NbP (I4₁md, no. 109), NbAs-type structure, in tension along [001], other stresses relaxed by DFT (r2SCAN) → ΔV/V_0 at 15% tensile strain 7.3 %, ΔV/V_0 at 17.5% tensile strain 8.5 %, ΔV/V_0 at 20% tensile strain 9.8 %, ΔV/V_0 at 22.5% tensile strain 11.1 %, ΔV/V_0 at 25% tensile strain 12.5 %, ΔV/V_0 at 27.5% tensile strain 13.9 %
SiC (P6₃mc, no. 186), 6H polytype, in tension along [2-1-10], other stresses relaxed by DFT (r2SCAN) → ΔV/V_0 at 1% tensile strain 0.7 %, ΔV/V_0 at 2.5% tensile strain 1.8 %, ΔV/V_0 at 5% tensile strain 3.5 %, ΔV/V_0 at 7.5% tensile strain 5.2 %, ΔV/V_0 at 10% tensile strain 6.8 %, ΔV/V_0 at 12.5% tensile strain 8.4 %
Si₂N₂O (Cmc2₁, no. 36), sinoite structure, axes c < b < a, in tension along [100], other stresses relaxed by DFT (r2SCAN) → ΔV/V_0 at 1% tensile strain 0.5 %, ΔV/V_0 at 2.5% tensile strain 1.4 %, ΔV/V_0 at 5% tensile strain 2.6 %, ΔV/V_0 at 7.5% tensile strain 3.7 %, ΔV/V_0 at 10% tensile strain 4.7 %, ΔV/V_0 at 12.5% tensile strain 5.8 %
InAs (F-43m), in shear on (110) along [1-10], other stresses relaxed by DFT (r2SCAN) → ΔV/V_0 at shear strain γ = 1.4% 0.0 %, ΔV/V_0 at shear strain γ = 3.5% 0.0 %, ΔV/V_0 at shear strain γ = 7% -0.1 %, ΔV/V_0 at shear strain γ = 10.5% -0.3 %, ΔV/V_0 at shear strain γ = 14% -0.5 %, ΔV/V_0 at shear strain γ = 17.5% -0.9 %
P (Cmce, no. 64), black-phosphorus-type structure, axes a < c < b, in tension along [100], other stresses relaxed by r²SCAN+rVV10 → ΔV/V_0 at 1% tensile strain 0.1 %, ΔV/V_0 at 2.5% tensile strain 0.1 %, ΔV/V_0 at 5% tensile strain -0.3 %, ΔV/V_0 at 7.5% tensile strain -1.3 %, ΔV/V_0 at 10% tensile strain -2.4 %, ΔV/V_0 at 12.5% tensile strain -3.2 %
BaF₂ (Fm3̄m, no. 225), fluorite-type structure, in shear on (001) along [100], other stresses relaxed by DFT (r2SCAN) → ΔV/V_0 at shear strain γ = 21% 0.3 %, ΔV/V_0 at shear strain γ = 24.5% 0.4 %, ΔV/V_0 at shear strain γ = 28% 0.4 %
Ni₂Si (Pnma, no. 62), Co2Si-type structure, axes b < a < c, in shear on (101) along [010], other stresses relaxed by DFT (r2SCAN) → ΔV/V_0 at shear strain γ = 19.2% 1.5 %, ΔV/V_0 at shear strain γ = 21% 1.5 %
LiF (Fm3̄m, no. 225), in shear on (110) along [1-10], other stresses relaxed by DFT (r2SCAN) → ΔV/V_0 at shear strain γ = 1.4% 0.0 %, ΔV/V_0 at shear strain γ = 3.5% 0.1 %, ΔV/V_0 at shear strain γ = 7% 0.7 %, ΔV/V_0 at shear strain γ = 10.5% 1.6 %
NbN (Fm-3m), under a constant hydrostatic pressure of 8 GPa, in tension along [111], other stresses relaxed, stress and strain counted from the hydrostatic state by DFT (r2SCAN) (remark: in r2SCAN the structure is unstable, or nearly so, even before it's strained) → ΔV/V_0 at 40% tensile strain 15.9 %, ΔV/V_0 at 42.5% tensile strain 17.6 %, ΔV/V_0 at 45% tensile strain 19.4 %, ΔV/V_0 at 47.5% tensile strain 21.0 %, ΔV/V_0 at 50% tensile strain 22.5 %, ΔV/V_0 at 52.5% tensile strain 24.2 %
Ga₂O₃ (R3̄c, no. 167), corundum-type structure, in shear on (0001) along [2-1-10], other stresses relaxed by DFT (r2SCAN) → ΔV/V_0 at shear strain γ = 1.4% 0.0 %, ΔV/V_0 at shear strain γ = 3.5% 0.1 %, ΔV/V_0 at shear strain γ = 7% 0.4 %, ΔV/V_0 at shear strain γ = 10.5% 0.9 %, ΔV/V_0 at shear strain γ = 12.2% 1.3 %, ΔV/V_0 at shear strain γ = 14% 1.8 %
HfC (Fm3̄m, no. 225), in tension along [100], other stresses relaxed by DFT (r2SCAN) (remark: past the first instability in r2SCAN) → ΔV/V_0 at 25% tensile strain 18.5 %
TaAl₃ (I4/mmm, no. 139), D022 structure, in compression along [110], other stresses relaxed by DFT (r2SCAN) (remark: past the first instability in r2SCAN) → relative volume change at 14% compressive strain -10.8 %, relative volume change at 16% compressive strain -12.3 %, relative volume change at 18% compressive strain -14.0 %, relative volume change at 20% compressive strain -15.6 %, relative volume change at 22% compressive strain -17.4 %, relative volume change at 24% compressive strain -19.1 %
SiO₂ (P4₁2₁2, no. 92), α-cristobalite structure, in shear on (011) along [100], other stresses relaxed by DFT (r2SCAN) → ΔV/V_0 at shear strain γ = 1.4% 0.0 %, ΔV/V_0 at shear strain γ = 3.5% -0.1 %, ΔV/V_0 at shear strain γ = 7% -0.9 %, ΔV/V_0 at shear strain γ = 10.5% -2.0 %, ΔV/V_0 at shear strain γ = 14% -3.3 %, ΔV/V_0 at shear strain γ = 17.5% -4.7 %
Ge (Fd3̄m, no. 227), ordered alloy with aluminum at a site fraction x = 1/16 on the germanium sublattice, neutral Ge15Al cell of symmetry F-43m, in tension along [111], other stresses relaxed by DFT (r2SCAN) → ΔV/V_0 at 15% tensile strain 10.9 %, ΔV/V_0 at 17.5% tensile strain 13.2 %, ΔV/V_0 at 18.6% tensile strain 13.9 %, ΔV/V_0 at 20% tensile strain 15.3 %, ΔV/V_0 at 22.5% tensile strain 16.8 %